Calculated properties

With HSE06 ΔSCF on r2SCAN+rVV10 geometries, we obtain for an N atom (bonded to 3 H, and to Hf of the surface; donating an H bond to O) of intact adsorbed NH3 on amine-functionalized monoclinic HfO2(001) bearing 3.8 bridging NH2 and 3.8 bridging OH groups per square nanometer (adsorbate coverage of 0.95 per nm²) (remark: not checked against measurements; the surface is metastable, as it has a lower form) a N 1s XPS peak shift in binding energy, referenced to N with 3 bonded H neighbours in NH3 vapour of -0.45 eV.